DFT results

| Crystal | Symmetry | System | Method | Remark | Result |
|---|---|---|---|---|---|
| reaction Ru(acac)3* + O* → Ru(CH3C(O)CHC(CH2)O)(acac)2* + OH* on Ru(0001) precovered with 5.0 O per nm² | - | 1.59 nm² cell, acac: acetylacetonate | harmonic transition-state theory on optB88-vdW//rev-vdW-DF2 | the same calculation in rev-vdW-DF2 missed its lab check on clean surfaces' barriers; may be too fast, as any rise to the separated fragments isn't counted | log10 of the forward rate coefficient in s⁻¹ per surface site at 200 °C, for unit coverages of the reactants 3.2; log10 of the forward rate coefficient in s⁻¹ per surface site at 300 °C, for unit coverages of the reactants 4.9; log10 of the forward rate coefficient in s⁻¹ per surface site at 400 °C, for unit coverages of the reactants 6.0 |
| hydrogen interstitial near the interface of nitrided SiO2 on polar 4H-SiC surfaces | - | 1.5 Å into the amorphous SiO2 from interface 1, the Si face, (0001), of 4H-SiC against nitrided SiO2, bonded to 1 C at charge +2, bonded to 1 C at charge -1, Fermi level at the VBM of 4H-SiC, against H2 molecules | HSE06 | one site in one model; includes a wider rearrangement of the stack; not checked against measurements | ΔH_f (q = +2) -2.03 eV; ΔH_f (q = 0) -0.89 eV; ΔH_f (q = -1) 1.90 eV |
| GaN(10-10), with one F on each top Ga and one H on each top N | - | etch step *NH + HCl(g) → Cl (on 1 Ga) + *NH-H (HCl splitting its H-Cl bond), 0.99 nm² cell | r2SCAN+rVV10 | not checked against measurements | activation barrier relative to the adsorbed reactants 1.89 eV; ΔE_TS vs. isolated reactants 1.39 eV; reverse barrier 0.52 eV |
| initially clean Al(110) after adsorption of 26.7 H atoms per nm² | - | reaction H(g) → H(surface), surface area of 0.90 nm² per cell | rev-vdW-DF2//r2SCAN+rVV10 | r2SCAN+rVV10 missed its lab check; a rebuilt layer, which a real surface needn't reach | mean reaction energy between zero coverage and this coverage -2.45 eV |
| gaseous AlH2(iPr) | - | name: dihydrido(isopropyl)aluminium | CCSD(T)//ωB97X-D3(BJ) | not checked against measurements | adiabatic electron affinity 0.34 eV; anion vertical electron detachment energy (VEDE) 0.95 eV |
| wurtzite GaN alloyed with Be at 2.08% of the metal sites and O at 2.08% of the non-metal sites | - | zero stress, single Ga47BeN47O SQS, lowest-energy unconstrained switching path found, 48 f.u. reversed | LDA | not checked against measurements | polarization switching barrier 119.4 meV per formula unit |
| dissociative electron attachment to gas-phase TeOCl2 yielding TeOCl⁻ + Cl | - | - | B2GP-PLYP-D3(BJ)//ωB97X-D3(BJ) | not checked against measurements; a ground state's spin is unsure | thermodynamic threshold (T = 0 K) 0.38 eV |
| the gas-phase reaction NbF3 → NbF2 + F | - | - | rev-vdW-DF2//PBE0-D3(BJ) | not checked against measurements; a ground state's spin is unsure | 298 K enthalpy of reaction 586.4 kJ/mol |
| ferroelectric lithium niobate | No. 161 | N at the O position | r²SCAN | - | N_unpaired (q = +5) 0.0; N_unpaired (q = +4) 1; N_unpaired (q = -1) 0.0; on-site magnetic moment of N in the +4 charge state, integrated over the PAW sphere 0.43 Bohr magnetons |
| beta-silicon nitride | - | O at the N position adjacent to an interstitial O atom, charge -3, on the N site with 3 Si at 1.73 to 1.74 Å, atom: Si with 2 O at 1.76 to 1.78 Å, 3 N at 1.84 to 2.02 Å and 1 Si at 2.34 Å, 1.3 Å from the defect | r²SCAN | - | ground-state q_Bader(Si) 2.96 e; change in Si Bader charge relative to the perfect crystal -0.12 e |
| pair of neutral Cl and Ba atoms in vacuum | - | lowest electronic state found, relative to the separated-atom limit | scalar-relativistic r2SCAN | not checked against measurements | pair interaction energy at an interatomic distance of 0.6 Å 957.0 eV; pair interaction energy at an interatomic distance of 0.7 Å 578.6 eV; pair interaction energy at an interatomic distance of 0.8 Å 375.7 eV; pair interaction energy at an interatomic distance of 0.9 Å 254.3 eV; pair interaction energy at an interatomic distance of 1 Å 175.2 eV; pair interaction energy at an interatomic distance of 1.1 Å 121.1 eV |
| wurtzite AlN with 33.3% Ca and 16.7% V on the cation sublattice | - | 0 GPa, Al24Ca16V8N48 quasirandom supercell, single configuration | PBEsol | - | ε_⊥^S (static, E ⊥ c) 14.44; static relative permittivity ε_r along c at constant strain 14.89 |